We ran HSEsol on Sr7Sc16TeSe32 in C2/m and found that its atomic volume is 26.5 Å3/atom.
When the (001) orthorhombic ThCuAu8 surface in No. 63 is calculated with RPBE, the HCOO adsorption energy (RPBE) is -0.19 eV.
When orthorhombic BaAcSiO3N in No. 62 is calculated with r2SCAN, the density is 6.97 g/cc and the cohesive energy (E_coh) is 6.24 eV/atom.
When the point defect H_i in orthorhombic SrPt5Ge2 in No. 71 is calculated with r2SCAN, the binding energy for single-H insertion is -0.06 eV, the ΔV on adding one H atom is 4.1 Å³ and the net spin moment change of the simulation cell after inserting one hydrogen atom is 0.00 μB.